When Zr4S5O3 in Pm is calculated with SevenNet-l3i5 (machine-learned potential), the highest zone-center phonon frequency of the computed cell is 682.5 cm-1.
When SnGeSe4 in C2/m is calculated with MACE-MPA-0+D3(BJ) (machine-learned potential), the VRH shear modulus G is 15.97 GPa, the VRH Young's modulus is 40.41 GPa and the Poisson's ratio (Hill) is 0.265.
We ran LDA on a (100)-oriented surface of MgCdZnO3 in Imm2 (6.7 Å film) and found that its ionization potential is 5.9 eV.
When HfSnSi2O8 in Immm is calculated with PBEsol, the mean clamped-ion dielectric constant is 4.208 and the polarization-averaged long-wavelength refractive index is 2.051.
We ran SevenNet-l3i5 (machine-learned potential) on ordered PtZn0.5Hg0.5Si2 in P-3m1 and found that its highest zone-center phonon frequency of the computed cell is 306.3 cm-1.
When a (010)-oriented surface of ordered Mg0.4Cd0.2Zn0.4Te in Imm2 (4.4 Å film) is calculated with r2SCAN, the CBM depth below vacuum is 3.2 eV.
When a (100)-oriented surface of W2Co2BAs in Pmn21 (6.8 Å film) is calculated with LDA (remark: doubtful: it includes the strain energy of another functional's geometry), the surface formation energy is 3.0 J m⁻².
We ran LDA on a freestanding sheet of ordered Hf0.25Zr0.5Ti0.25Se2 in P2/m (2 layers) and found that its ionization potential is 5.6 eV.
When a substitutional Co atom in hexagonal close-packed ruthenium metal (2.78% Co) is calculated with LDA, the net μ_spin per cell is 0.001 μB and the maximum site-projected spin moment is 0.001 μB.
When ordered HgS0.125Se0.125Te0.75 in Pmm2 is calculated with r2SCAN, the mean atomic volume is 34 Å³/atom.
As measured, SnS2 (P-3m1) has an electron affinity of 4.16 eV (single crystal, 300 K, slight surface contamination, possible band bending, XPS and IPES). We ran PBE+D3 on a freestanding sheet of 4H-tin(IV) sulfide (3 layers) and found that its CBM depth below vacuum is 5.4 eV.
When a neutral vacant O site (next to 3 Ge and 1 Mg) in magnesium metagermanate in C2/m (30-atom cell, from the pure elements) is calculated with LDA (remark: doubtful: it includes the strain energy of another functional's geometry), the E_form is 4.7 eV.